Sn₄CuAu₃ (C2/m)
functional: SevenNet-0 (machine-learned potential)
shear modulus (Hill average): 9.60 GPa
Young's modulus (Hill average): 27.56 GPa

In4AsP2Sb (P-42m)
functional: DFT-PBEsol
shear modulus (Hill average): 25.75 GPa
Young's modulus (Hill average): 66.97 GPa
highest zone-centre vibration of the computed cell: 291.4 cm⁻¹
energy of mixing from In4P3Sb and In4As3Sb in the P-43m structure: 2.084 meV/atom
Poisson's ratio (Hill average): 0.300
Vickers hardness (empirical estimate): 3.888 GPa

Ti₄Zr₄N₅ (P4̄m2)
functional: PET-MAD-S 1.6 (machine-learned potential)
shear modulus (Hill average): 118.6 GPa
Young's modulus (Hill average): 292.6 GPa
elastic constant C11: 375.0 GPa
elastic constant C12: 87.55 GPa
elastic constant C13: 95.93 GPa
elastic constant C33: 337.4 GPa

GaIn₃PSb₃ (Pmm2)
functional: PET-OMAD-S (machine-learned potential)
shear modulus (Hill average): 22.34 GPa
Young's modulus (Hill average): 57.96 GPa
highest zone-centre vibration of the computed cell: 301.2 cm⁻¹
Poisson's ratio (Hill average): 0.297
Vickers hardness (empirical estimate): 3.373 GPa
longitudinal speed of sound in a polycrystal: 3.749 km/s